Al2AsGaSb2 [No. 8] was studied in hybrid DFT (HSE06), where its lattice constant a equals 14.06 Å, its lattice constant b equals 4.239 Å, its lattice constant c equals 5.992 Å, its density equals 4.544 g/cm³, its mean distance to the nearest neighbour equals 2.533 Å and its β of the conventional cell equals 115.2 °.